According to DFT (r2SCAN), triclinic Hf32O15N32 in No. 1 has a magnetic moment per atom of 0.00 μB/atom. At the DFT (r2SCAN) level, tetragonal ZrZn11 in No. 141 shows a density of 7.64 g/cm³, an energy relative to the most stable decomposition products of 45 meV/atom, a cohesive energy (E_coh) of 1.94 eV per atom and a density of states at the Fermi level of 0.23 per eV per atom. At the DFT (r2SCAN) level, monoclinic Sr3Ru8O18 in No. 12 shows a density of 5.70 g/cm³, an energy relative to the most stable decomposition products of 89 meV/atom, a cohesive energy (E_coh) of 5.21 eV per atom and a density of states at the Fermi level of 0.29 per eV per atom. At the DFT (r2SCAN) level, a (111) slab of brannerite-type MgV2O6 in No. 12 shows a surface energy per unit area of 0.74 J m-2. According to DFT (r2SCAN), triclinic Mg2CrN3 in No. 2 has a density of 4.13 g/cm³, an energy relative to the most stable decomposition products of 130 meV/atom, a cohesive energy (E_coh) of 4.29 eV per atom and a density of states at the Fermi level of 0.24 per eV per atom. At the DFT (r2SCAN) level, a (111) slab of orthorhombic ScCu in No. 63 shows an E_vac − EF of 3.64 eV. According to r2SCAN+rVV10, Li3Tl2Cd6InTe4Se8 in P2 has a theoretical Eg of 0.92 eV. According to the study of a molecule's splitting in DFT (r2SCAN, on a path from the gas that only a learned potential relaxed), the (111) surface of K6Bi2O in C2/c (remark: on (111)) has an energy barrier for dissociating gaseous H2 on the surface (r²SCAN) of 0 eV. At the DFT (r2SCAN) level, a (101) slab of orthorhombic ScCoGa in No. 62 shows a surface energy per unit area of 1.37 J m-2. According to r2SCAN+rVV10, orthorhombic TaNi5PoSe in No. 65 has an E_exfol of 34.6 meV/Å^2 and an exfoliation energy excluding the vdW contribution of 12.2 meV/Å^2. According to DFT (r2SCAN), orthorhombic K2SrTaO4F in No. 63 has a theoretical direct band gap of 4.53 eV. At the DFT (r2SCAN) level, CuZr3S6 in P31m shows a heat of formation of -1.59 eV per atom. According to DFT (r2SCAN), W3MoAl8 in C222 has a density of 7.88 g/cm³, an energy relative to the most stable decomposition products of 136 meV/atom, a cohesive energy (E_coh) of 4.96 eV per atom and a density of states at the Fermi level of 0.41 per eV per atom. According to evGW0 from r2SCAN, triclinic Tl4SiCS6 in No. 2 has an evGW0 direct band gap of 2.85 eV. According to hybrid DFT (HSE06), rhombohedral KPt2Te3 in No. 166 has a theoretical Eg of 0.85 eV. At the the study of adsorption in HSE06+D4 (starting from r2SCAN's structures) level, a (001) slab of triclinic Y4Pt9Al24 in No. 2 shows a ΔE_ads(CO) at the HSE06-D4 level of -0.80 eV. According to DFT (r2SCAN), BaCu4Se3 in P4/mmm has a shear modulus μ of 19 GPa and an elastic modulus of 52 GPa. According to DFT (r2SCAN), a (110) slab of orthorhombic BaBeO2 in No. 63 has an E_vac − E_VBM of 3.83 eV. At the DFT (r2SCAN) level, hexagonal Al2(TeO3)3 in No. 176 shows a magnetic moment per atom of 0.00 μB/atom. According to DFT (r2SCAN), Sc6Sn2B in Fm-3m has a heat of formation of -0.59 eV per atom. At the DFT (r2SCAN) level, β-Ba3Ge4 shows a density of 5.15 g/cm³ and a cohesive energy (E_coh) of 3.78 eV per atom. According to DFT-PBEsol, tetragonal BaLa9Al2N8 in No. 99 has a bulk elastic modulus of 85 GPa. At the DD-RSH-CAM level, trigonal K6MgTa2(PO4)6 in No. 147 shows a theoretical DD-RSH-CAM band gap of 8.04 eV. At the DFT (r2SCAN) level, PaPt3 in Pm-3m shows a magnetic moment per atom of 0.25 μB/atom. At the DFT (r2SCAN) level, tetragonal Fe3PdAl4 in No. 123 shows a magnetic moment per atom of 0.00 μB/atom. At the the free ion's multiplets level, tetragonal Sr4SmAsS4 in No. 87 shows a free-ion μ_eff of the f ion at 300 K of 1.6 μ_B. At the r2SCAN+rVV10 level, trigonal Sr2YS3 in No. 164 shows a shear modulus μ of 45 GPa and an elastic modulus of 110 GPa. According to hybrid DFT (HSE06), tetragonal Hf2Os4AlSb in No. 123 has a theoretical direct band gap of 1.28 eV and a theoretical band gap in the presence of spin-orbit coupling of 0.74 eV. At the r2SCAN+rVV10 level, a H interstitial defect (H_i) in tetragonal BeGa2GeAs4 in No. 82 shows an E_bind (single H interstitial) of -1.74 eV, a change in cell volume induced by one extra hydrogen atom of 11.4 Å3 and a difference in total cell magnetic moment (with minus without one interstitial H atom) of 0.00 μ_B. According to r2SCAN+rVV10, cubic Sr2Sb2O7 in No. 227 has a volume per atom of 13.4 Å³ per atom. According to DFT (r2SCAN), tetragonal Co4Ni16OsPt19 in No. 87 has a volume per atom of 13.2 Å³ per atom. At the r2SCAN+rVV10 level, a (130) slab of orthorhombic BiHf5Si5BO24 in No. 44 shows a surface energy per unit area of 1.46 J m-2.